DFT results

## FeCo2PtN (space group P4/mmm, #123), at 6 GPa
DFT-PBEsol results
length of lattice vector a: 3.713 Å
unit-cell parameter c: 3.788 Å
mass per unit volume: 12.17 g/cc
mean NN distance: 2.018 Å
shortest Co nearest-neighbour distance: 1.856 Å
distance from cobalt to the furthest atom in its first coordination sphere: 1.856 Å

## HfZrAsP (space group P-6m2, #187)
PET-MAD-S 1.6 (machine-learned potential) results
cell volume per atom: 19.0 Å³/atom

## Ca2YSbO6 (space group Fm-3m)
DFT-HSE06 results
strong optical absorption onset E_onset at 10 μm⁻¹: 6.711 eV
R(589 nm): 8.614 %
refractive index at 589 nm: 1.831
extinction coefficient at 589 nm: 0.000
refractive index at 193 nm: 2.332
extinction coefficient at 193 nm: 0.116

## SrFeSb2O6 (space group R3, #146), on the lattice of CaFeSb2O6
DFT-PBEsol results
mean NN distance: 2.076 Å
Sr-site bond length averaged over the 6 nearest neighbours: 2.523 Å

## AcLaTl2Te3Se (space group C2/m, #12), -0.5% biaxial strain in the (001) plane
DFT-r2SCAN results
calculated lowest direct band-gap energy E_dir: 1.786 eV

## Sr2Zn4GeSi3 (space group P-4m2, #115), +1% biaxial strain in the (001) plane
DFT-r2SCAN results
density of states N(E) averaged over approximately EF ± 0.2 eV: 0.199 states/eV per atom
strain energy: 1.695 meV atom⁻¹
mean in-plane normal stress in the tension-positive convention: 1.352 GPa

## Mn3Ni5 (space group Cmmm)
PET-OMat-S (machine-learned potential) results
isotropic shear modulus μ (Hill approximation): 69.85 GPa
Hill-averaged Young's modulus: 183.4 GPa
VRH Poisson's ratio: 0.313
longitudinal sound speed in the polycrystalline material: 5.622 km s⁻¹
polycrystalline transverse sound velocity: 2.935 km s⁻¹
Debye temperature derived from elastic moduli: 430.2 K

## CeZnIn (space group P6_3/mmc, #194)
SevenNet-l3i5 (machine-learned potential) results
cell volume per atom: 23.6 Å³/atom

## NbAs (space group I4_1md, #109), +1.5% shear strain between [100] and [001]
HSE03 results
strain energy: 0.902 meV atom⁻¹
shear stress: 1.237 GPa

## NaCl-type GaN, +1.5% biaxial strain in the (110) plane
DFT-r2SCAN results
strain energy: 7.318 meV atom⁻¹
mean in-plane normal stress in the tension-positive convention: 8.148 GPa

## CrS2 (space group Fmm2, #42), on the lattice of VS2
r2SCAN-L results
remark: doubtful: the gap is so narrow that the bands may be crossed or inverted
calculated energy band gap: 0.03 eV

## A15 V3Co, +1% biaxial strain in the (110) plane
r2SCAN+rVV10 results
cell volume per atom: 12.3 Å³/atom

## In2AsAl2P5 (space group I-4m2, #119)
r2SCAN+SOC results
formation energy per atom: -0.30 eV per atom

## OsRhPtNi (space group Pmmm, #47), on the lattice of FeRhPtNi
OFR2 results
density of states N(E) averaged over approximately EF ± 0.2 eV: 1.406 states/eV per atom
average Fermi velocity: 3.137 10⁵ m/s
largest local magnetic moment (spin contribution): 0.001 μ_B

## C10H22MnN4O16P4 (space group P-1, #2), at 5 GPa
rev-vdW-DF2+U results
remark: doubtful
average electron effective mass: 6.79 m0

## Ca2Rh (space group I4/mmm, #139)
DFT-HSE06 results
remark: doubtful
average Fermi velocity: 8.410 10⁵ m/s

## He (space group Fm-3m, #225), at 4 GPa
DFT (LDA) results
cell volume per atom: 7.3 Å³/atom

## ZrGaMg2 (space group I4/mmm, #139)
DFT-r2SCAN results
density of states N(E) averaged over approximately EF ± 0.2 eV: 0.887 states/eV per atom
average Fermi velocity: 3.641 10⁵ m/s

## C4H4N8 (space group P2_1/c, #14)
rVV10 results
min. optical phonon freq. at Γ (imag. as negative): 45.11 cm-1

## Co2CuPtIr2Si6 (space group Pm, #6)
MACE-MPA-0 (machine-learned potential) results
min. optical phonon freq. at Γ (imag. as negative): 49.51 cm-1

## Nb6InGa (space group Pm-3)
MS2 results
calculated energy band gap: 0.00 eV

## Bi2InO4F (space group C2/m, #12), -1.6% biaxial strain in the (001) plane
DFT-r2SCAN results
cell volume per atom: 13.8 Å³/atom

## Pt8Ni (space group I4/mmm, #139)
WC results
remark: doubtful: it includes the strain energy of another functional's geometry
formation energy per atom: -0.02 eV per atom

## HfSc2Zn3 (space group P4/mmm)
DFT-HSE06 results
B0: 90 GPa

## Ti2AlC MAX phase, +4.5% biaxial strain in the (10-10) plane, other dimensions held
DFT-r2SCAN results
mean NN distance: 2.336 Å
shortest C nearest-neighbour distance: 2.108 Å
distance from carbon to the furthest atom in its first coordination sphere: 2.155 Å

## ScCu5 (space group F-43m, #216)
PET-MAD-S 1.6 (machine-learned potential) results
formation energy per atom: -0.18 eV per atom

## Ca5P8 (space group C2/m, #12), -1% biaxial strain in the (001) plane
SevenNet-0 (machine-learned potential) results
strain energy: 1.296 meV atom⁻¹
mean in-plane normal stress in the tension-positive convention: -0.921 GPa

## BaGe3Te4 (space group Pm, #6), +0.75% biaxial strain in the (100) plane
DFT-HSE06 results
calculated lowest direct band-gap energy E_dir: 0.892 eV

## CuAgC4N6 (space group Amm2, #38), -1% biaxial strain in the (001) plane
DFT-HSE06 results
calculated energy band gap: 3.75 eV

## Ta2Se (space group P4/nmm, #129), -2% biaxial strain in the (001) plane
BEEF-vdW results
remark: doubtful
strain energy: 15.09 meV atom⁻¹

## Hf3CoNi2Si3 (space group P3m1, #156), +4.5% uniaxial strain along [0001], other dimensions held
DFT-PBEsol results
density of states N(E) averaged over approximately EF ± 0.2 eV: 0.665 states/eV per atom
strain energy: 19.73 meV atom⁻¹
axial stress under uniaxial loading (tensile positive): 8.272 GPa

## Al2CuAgO4 (space group P-6m2, #187)
DFT-PBEsol results
calculated energy band gap: 1.22 eV